the aqueous cleavage of the Ga-As bond of Ga(OH)2(H2O)-AsH2 (a cluster model of GaAs) by HF, 4 further explicit waters, etchant at 1 mol/L, a path on which the metal first binds the new group by LC-ωPBE-D3(BJ)/SMD//B3LYP-D4 (remark: this method missed its lab check; in ωB97M-V/SMD it lies below a neighboring minimum, so is no barrier from that side; includes the metal's uptake of water; the metal may hold too few waters) → ΔG(TS3, Ga–As cleavage) vs. separated reactants at 25 °C 0.0 kJ/mol
reaction of H₃O⁺(aq) with the SiGe model cluster Si(OH)₃-GeH₃ that hydrolyzes the Si–Ge bond, 3 added explicit waters, c(etchant) = 1 mol/L, along the associative path by ωB97M-V/SMD//B3LYP-D4 (remark: this method missed its lab check; in ωB97M-V/SMD it lies below a neighboring minimum, so is no barrier from that side; probably too high, as the hydronium must stay beside the bond) → ΔG(TS3, 3 H transfers) vs. separated reactants at 25 °C 101.2 kJ/mol
breaking of the Si-O bond in a cluster model of SiO₂, Si(OH)₂F-OSiH₃, on reaction with H₃PO₄ in the aqueous phase, 2 added explicit waters, c(etchant) = 1 mol/L, along the associative path by LC-ωPBE-D3(BJ)/SMD//B3LYP-D4 (remark: this method missed its lab check; in ωB97M-V/SMD it lies below a neighboring minimum, so is no barrier from that side) → ΔG(TS3, Si–O cleavage) vs. separated reactants at 25 °C 48.9 kJ/mol
Si–N bond scission by aqueous HF/H₃PO₄ in the SiN_x model cluster Si(NH₂)₃-N(SiH₃)₂, associative reaction path, 1 M etchant as a preformed complex, 3 added explicit waters by ωB97M-V/C-PCM//B3LYP-D4 (remark: this method missed its lab check) → Gibbs free energy of TS3 (Si–O bond formation with H transfer) relative to the separated reactants at 25 °C -41.8 kJ/mol, Gibbs energy ΔG at 25 °C of the third intermediate (an adduct) referenced to infinitely separated reactants -137.8 kJ/mol
aqueous cleavage of the Si-O bond of SiF-O at a corner of the prism Si6O9, on the edge between its two triangles, whose other corners bear H (a cluster model of SiO2) by HF2⁻, 3 added explicit waters, c(etchant) = 1 mol/L, along the associative path by ωB97M-V/C-PCM//B3LYP-D4 (remark: this method missed its lab check; in ωB97M-V/SMD it lies below a neighboring minimum, so is no barrier from that side) → free energy of the H-transfer transition state TS3 relative to the isolated reactants at 25 °C 16.3 kJ/mol
breaking of the Si-O bond in a cluster model of SiGe, SiH₂(GeH₃)-OH, on reaction with HF in the aqueous phase, 3 added explicit waters, c(etchant) = 1 mol/L, along the associative path by LC-ωPBE-D3(BJ)/SMD//B3LYP-D4 (remark: this method missed its lab check; no saddle was found, so a constrained structure stands in for it) → ΔG(TS3, Si–O cleavage) vs. separated reactants at 25 °C 19.8 kJ/mol
Si-Si scission by HF₂⁻(aq) (Si model cluster: Si(SiH₃)(OH)₂-SiH₃), 2 added explicit waters, c(etchant) = 1 mol/L, along the associative path by DLPNO-CCSD(T)/CBS//B3LYP-D4 plus ωB97M-V/SMD solvation (remark: this method missed its lab check; in ωB97M-V/SMD it lies below a neighboring minimum, so is no barrier from that side) → ΔG(TS3, 3 H transfers) vs. separated reactants at 25 °C 37.3 kJ/mol
cleavage of the Si–H bond in Si(SiH₃)₃-H (Si cluster model) by aqueous OH⁻, 2 added explicit waters, c(etchant) = 1 mol/L, along the associative path by PBE0-D3(BJ)/SMD//B3LYP-D4 (remark: this method missed its lab check; in ωB97M-V/SMD it lies below a neighboring minimum, so is no barrier from that side) → free energy of the H-transfer transition state TS3 relative to the isolated reactants at 25 °C 43.2 kJ/mol
aqueous cleavage of the Si-Si bond of SiF-Si at a corner of a ten-atom cage cut from silicon and capped with H, as on a (111) face (a cluster model of silicon) by acid hydrolysis with H3O⁺, 3 added explicit waters, c(etchant) = 1 mol/L, along the associative path by ωB97M-V/SMD//B3LYP-D4 (remark: this method missed its lab check; in ωB97M-V/SMD it lies below a neighboring minimum, so is no barrier from that side; probably too high, as the hydronium must stay beside the bond) → ΔG(TS3, 2 H transfers) vs. separated reactants at 25 °C 161.8 kJ/mol
the aqueous cleavage of the Ge-O bond of GeF3-OSi(OH)3 (a cluster model of a silicate of Ge) by HCl, 3 further explicit waters, etchant at 1 mol/L, its parts already together, associative path by ωB97M-V/SMD//B3LYP-D4 (remark: this method missed its lab check; in ωB97M-V/SMD it lies below a neighboring minimum, so is no barrier from that side) → free energy of the H-transfer transition state TS3 relative to the isolated reactants at 25 °C -37.9 kJ/mol, ΔG‡ of TS4 (H transfer) measured from the separated reactants at 25 °C -26.6 kJ/mol
the aqueous cleavage of the Ga-As bond of Ga(OH)2(H2O)-AsH2 (a cluster model of GaAs) by HCl, 3 further explicit waters, etchant at 1 mol/L, its parts already together, a path on which the metal first binds the new group by ωB97M-V/SMD//B3LYP-D4 (remark: this method missed its lab check; in ωB97M-V/SMD it lies below a neighboring minimum, so is no barrier from that side; includes the metal's uptake of water; the metal may hold too few waters) → ΔG(TS3, Ga–As cleavage) vs. separated reactants at 25 °C -21.2 kJ/mol
the aqueous oxidation of the Si-Si bond of SiH2(NH2)-SiH3 (a cluster model of silicon-rich nitride) by H2O2, 3 further explicit waters, etchant at 1 mol/L, multistep oxidation by ωB97M-V/SMD//B3LYP-D4 (remark: this method missed its lab check; probably too high, as this functional overestimates saddles with a long O-O bond) → Gibbs energy of the third transition state relative to the separated reactants (2 Si-O bonds form, Si-Si breaks and O-O breaks, 25 °C) 49.3 kJ/mol
SiO₂ etching in water (cluster Si(OSiH₃)(OH)₂-OH, Si-O bond broken by 2 HF), associative reaction path, 1 M etchant as a preformed complex, 3 added explicit waters by PBE0-D3(BJ)/SMD//B3LYP-D4 (remark: this method missed its lab check) → ΔG(TS3, Si–O cleavage + H transfer) vs. separated reactants at 25 °C 36.9 kJ/mol, ΔG of the product complex vs. separated reactants (25 °C) -4.9 kJ/mol
Si-N bond breaking by acid hydrolysis (H₃O⁺ in water, Si3N4 cluster model SiF₃-N(SiH₃)₂), 2 added explicit waters, c(etchant) = 1 mol/L, along the associative path by ωB97M-V/SMD//B3LYP-D4 (remark: this method missed its lab check; in ωB97M-V/SMD it lies below a neighboring minimum, so is no barrier from that side) → free energy of the H-transfer transition state TS3 relative to the isolated reactants at 25 °C 34.5 kJ/mol
Si–H bond breaking in the silicon cluster model Si(SiH₃)₂(OH)–H by the OH⁻ anion and N(CH₃)₄⁺ cation in aqueous solution, associative reaction path, 1 M etchant as a preformed complex, 3 added explicit waters by ωB97M-V/C-PCM//B3LYP-D4 (remark: this method missed its lab check; in ωB97M-V/SMD it lies below a neighboring minimum, so is no barrier from that side) → free energy of the H-transfer transition state TS3 relative to the isolated reactants at 25 °C 4.7 kJ/mol
Si(OH)F₂–OSiH₃ + H2O (aqueous Si–O cleavage, SiO₂ cluster model), 1 extra explicit H2O, pure water with no added etchant, stepwise via adduct by DLPNO-CCSD(T)/CBS//B3LYP-D4 plus ωB97M-V/SMD solvation (remark: this method missed its lab check; in ωB97M-V/SMD it lies below a neighboring minimum, so is no barrier from that side) → free energy of the H-transfer transition state TS3 relative to the isolated reactants at 25 °C 66.8 kJ/mol, G_rel of the 4th TS (Si–O bond-breaking step, 25 °C, separated reactants as reference) 46.4 kJ/mol